First-principles data

Q: What does DFT (PBEsol) give for the band of the symmetric N-H stretch of weakly hydrogen-bonded NH2 bonded to Si (the higher in wavenumber of 2 such; 2 modes per cell) at the reacting site before the step N-H* + Hf(NEtMe)4 → N-Hf(NEtMe)3* + HNEtMe on α-cristobalite SiO2(101) with 4.9 NH2 per nm² (1.6 nm² cell) (remark: not checked against measurements; one of several forms of this termination; rough, from few k-points)?
A: The total in-plane IR intensity per cell (both components added) is 650 km/mol.

Task: estimate the rev-vdW-DF2 result for the band of the Ge-Si stretch of SiH bonded to two Cl and Ge (mixed with the motion of the slab's own bonds; one mode per cell) at the reacting site after the step SiH2Cl2(g) → SiHCl2* + H* (at the two atoms of one dimer (bare Si and bare Ge)) on clean Si(001)-2×1 (2.4 nm² cell) (remark: not checked against measurements; the product may have lower forms).
Answer: infrared intensity I<sub>⊥</sub> (per cell, field perpendicular to the surface plane) 0.1 km/mol

Task: estimate the r²SCAN+rVV10 result for the band of the N-H stretch of hydrogen-bonded NH bonded to two Si (2 modes per cell) on amorphous Si3N4 with 4.3 NH2 and 4.3 NH per nm² (1.2 nm² cell) (remark: not checked against measurements; one small patch, and a learned potential made the glass).
Answer: infrared intensity I<sub>⊥</sub> (per cell, field perpendicular to the surface plane) 44 km/mol

Task: estimate the rev-vdW-DF2 result for the band of the Mo-F stretch of F bonded to Mo (2 modes per cell) at the reacting site before the step O-MoF5* + H2O → O-MoF4(OH)* + HF (earlier: MoF6 binds at O-H and loses F as HF) on hydroxylated α-Al2O3(0001), with 15.3 bridging OH per nm² (1.4 nm² cell) (remark: not checked against measurements).
Answer: infrared intensity I<sub>⊥</sub> (per cell, field perpendicular to the surface plane) 84 km/mol